Calculated properties

compound; space group; method; result
monoclinic SbAsP₂; #8; HSE; calculated band gap E_g 0.4 eV
Sn4GeSe6; Cc; r²SCAN+rVV10; "m_h* along a 0.18 mₑ; hole effective mass m_h* normal to the (001) plane 1.6 mₑ; hole effective mass along b 3.7 mₑ"